{"formula": "La5V3O7S6", "sg": "Pmmn", "xc": "r2SCAN", "states at the Fermi level per eV per atom of its element (La 5d)": 0.042, "states at the Fermi level per eV per atom of its element (La 4f)": 0.026, "states at the Fermi level per eV per atom of its element (V 3d)": 1.60, "states at the Fermi level per eV per atom of its element (O 2p)": 0.14, "states at the Fermi level per eV per atom of its element (S 3p)": 0.043}
{"formula": "monoclinic Ag3SbSe2S2", "sg": "C2", "xc": "GW (G0W0@r2SCAN)", "calculated band gap [eV]": 1.14}
{"formula": "orthorhombic Ba6RhAu2", "sg": "Pnnm", "xc": "r2SCAN", "field gradient's asymmetry (Rh)": 0.08, "field gradient Vzz (Au) [×10²¹ V/m²]": 5.49, "field gradient's asymmetry (Au)": 0.02, "quadrupole coupling size (Au) [MHz]": 72.6, "highest NQR line (Au) [MHz]": 36.3}
{"formula": "hexagonal CaIr3Si2", "sg": "P6/mmm", "xc": "r2SCAN", "daylight through a 10 nm film [%]": 30}
{"formula": "MnAlIrO6", "sg": "P-31c", "case": "193Ir Mössbauer spectrum", "xc": "r2SCAN", "isomer shift against Ir metal (Ir) [mm/s]": 0.08, "quadrupole splitting (Ir) [mm/s]": 2.47, "field gradient Vzz (Ir) [×10²¹ V/m²]": 16.0, "field gradient's asymmetry (Ir)": 0.00}
{"formula": "monoclinic Ca8Ga2Sn", "sg": "C2/m", "case": "119Sn Mössbauer spectrum", "xc": "r2SCAN", "quadrupole splitting (Sn) [mm/s]": -0.70, "field gradient Vzz (Sn) [×10²¹ V/m²]": 8.24, "field gradient's asymmetry (Sn)": 0.43}
{"formula": "monoclinic Nb2SiTe4", "sg": "P2_1/c", "case": "H interstitial (H(i))", "xc": "HSE06", "transition level above valence band (+1/0) [eV]": 0.14, "transition level below conduction band (+1/0) [eV]": 0.23}
{"formula": "hexagonal KAg5S3", "sg": "P-62c", "case": "Mn incorporated on the Ag sublattice (Mn(Ag)), Wyckoff site 6h, x = 0.31, y = 0.0, z = 0.25, growth conditions giving the lowest defect formation energy", "xc": "r2SCAN with HSE06 band edges", "remark": "further charges may be stable", "formation energy with Fermi level in mid gap [eV]": 0.64}
{"formula": "Rb2AuI5", "sg": "I4mm", "xc": "r2SCAN+rVV10 shifted to the HSE06 gap", "direct absorption at 589 nm [per μm]": 38}
{"formula": "Tl2NiI2Cl2", "sg": "Fmmm", "xc": "r2SCAN+U+rVV10", "distance to the next valence band of its spin [eV]": 0.00}
{"formula": "orthorhombic BaHgSnS4", "sg": "Ama2", "xc": "r2SCAN+rVV10", "field gradient Vzz (Hg) [×10²¹ V/m²]": -29.5, "field gradient's asymmetry (Hg)": 0.76}
{"formula": "rhombohedral Rh2Au2Zn3", "sg": "R-3m", "xc": "r2SCAN", "field gradient Vzz (Au) [×10²¹ V/m²]": 0.84, "field gradient's asymmetry (Au)": 0.00, "quadrupole coupling size (Au) [MHz]": 11.1, "highest NQR line (Au) [MHz]": 5.55}
{"formula": "SrLaGaO4", "sg": "I4mm", "case": "Mg on Ga's site, in the growth that favours it most", "xc": "r2SCAN with HSE06 band edges", "formation energy with Fermi level at valence band top (charge 0) [eV]": 1.18}
{"formula": "monoclinic OsPS", "sg": "P2_1/c", "xc": "r2SCAN", "field gradient Vzz (Os) [×10²¹ V/m²]": -19.5, "field gradient's asymmetry (Os)": 0.11, "quadrupole coupling size (Os) [MHz]": 405, "highest NQR line (Os) [MHz]": 203}
{"formula": "trigonal AcCrOsO6", "sg": "P312", "xc": "r2SCAN+U", "field gradient's asymmetry (Cr)": 0.20}
{"formula": "MgHfF6", "sg": "Fm-3m", "case": "electrons", "xc": "HSE06 + SOC", "Seebeck coefficient at 300 K (doping 1e+18 per cm³) [μV/K]": -435, "Seebeck coefficient at 300 K (doping 1e+19 per cm³) [μV/K]": -240, "Seebeck coefficient at 300 K (doping 1e+20 per cm³) [μV/K]": -71, "Seebeck coefficient at 300 K (doping 1e+21 per cm³) [μV/K]": -54}